[r²SCAN] Pd3MgCu2 in P-3m1: formation energy per atom = -0.19 eV per atom
[LDA] tetragonal BeZnSnSiP₄ in I-4, #82 (remark: doubtful: it includes the strain energy of another functional's geometry): formation energy per atom = -0.26 eV per atom
[SevenNet-l3i5+D3(BJ) (machine-learned potential)] rhombohedral ScFBrI in R3m, #160 (remark: without LO-TO splitting): highest optical phonon frequency at Γ = 313 1/cm
[r2SCAN+SOC] monoclinic Ta₂Se₃ in P2₁/m, #11, biaxial ε_∥ = -2.4%, (100) plane: computed energy band gap = 0.00 eV
[PBEsol] rhombohedral ordered Ga₀.₅In₀.₅S₀.₅Se₀.₅ in R3m, #160, in the ScInSSe lattice: mean nearest-neighbour distance = 2.671 Å, avg. NN distance at the Ga site (6 neighbors) = 2.578 Å
[PET-OMat-S (machine-learned potential)] tetragonal MgVRh₂ in P4/mmm, #123: V/N = 14.6 Å³/atom
[HSE06] hexagonal SrP in P-6m2, #187: computed direct gap E_g,dir = 1.754 eV
[PBEsol] D019 YMg₃: single-crystal elastic constant C33 = 90.15 GPa, single-crystal elastic constant C44 = 19.37 GPa, Poisson's ratio (Voigt–Reuss–Hill average) = 0.286, polycrystalline longitudinal sound velocity = 5.074 km s⁻¹, polycrystalline transverse sound velocity = 2.775 km s⁻¹, Debye temperature from elastic constants = 317.5 K
[PBEsol] LaZr2Ir2 in I4/mmm, at 2 GPa (remark: without LO-TO splitting): highest optical phonon frequency at Γ = 236 1/cm
[r²SCAN] orthorhombic V₅Sn in Cmmm, #65: electron-phonon coupling parameter = 0.634, electron mean free path at room temperature = 2.283 nm
[LDA] tetragonal TaNb₂Si₂ in P4/mbm, #127: V/N = 15.3 Å³/atom
[PET-OMat-S+D3(BJ) (machine-learned potential)] rhombohedral AgAlTe₂ in R-3m, #166 (remark: without LO-TO splitting): highest optical phonon frequency at Γ = 322 1/cm
[PBEsol] orthorhombic WMoRuCo in Pmm2, #25: B_0 = 301 GPa
[PBEsol] NbNiB4 in Cmmm: Debye temperature from elastic constants = 758.1 K
[PET-OMat-S (machine-learned potential)] monoclinic MoNbCN in P2₁/m, #11: formation energy per atom = -0.45 eV per atom
[PBEsol] MgCd4Se5 in R3m, +2.4% biaxial strain in the (0001) plane: lowest optical phonon frequency at Γ (imaginary shown as negative) = 25.13 1/cm
[PBEsol] tetragonal HfNi₅Al₄ in P4/mmm, #123 (remark: without LO-TO splitting): highest optical phonon frequency at Γ = 375 1/cm
[GFN1-xTB (tight binding)] WSi5C6 in P3m1: density of states N(E) averaged over approximately E_F ± 0.4 eV = 0.207 states/eV per atom, G_H = 109.6 GPa, E_VRH = 277.0 GPa, single-crystal elastic constant C11 = 344.9 GPa, single-crystal elastic constant C12 = 122.6 GPa, single-crystal elastic constant C13 = 102.2 GPa
[PET-OMat-S (machine-learned potential)] monoclinic Y₂CoGe₃ in Cm, #8: G_H = 41.60 GPa, E_VRH = 107.3 GPa, Poisson's ratio (Voigt–Reuss–Hill average) = 0.289, polycrystalline longitudinal sound velocity = 4.642 km s⁻¹, polycrystalline transverse sound velocity = 2.528 km s⁻¹, Debye temperature from elastic constants = 312.8 K
[HSE06] tetragonal CaZnAl₆ in P4/mmm, #123 (remark: without LO-TO splitting): highest optical phonon frequency at Γ = 412 1/cm
[v2-sregTM] tetragonal Fr₂AgCl₅ in P4/mmm, #123: density of states N(E) averaged over approximately E_F ± 0.2 eV = 0.508 states/eV per atom
[HSE06] trigonal PdAuIn₂ in P-3m1, #164, biaxial ε_∥ = +1.5%, (0001) plane: lowest optical phonon frequency at Γ (imaginary shown as negative) = 80.81 1/cm
[PBEsol] La4Sc in R-3m, at 1 GPa: V/N = 30.6 Å³/atom
[PBEsol] orthorhombic LaNi₄Ge in Cmmm, #65: lowest optical phonon frequency at Γ (imaginary shown as negative) = 96.82 1/cm, electron-phonon coupling parameter = 0.370, electron mean free path at room temperature = 4.620 nm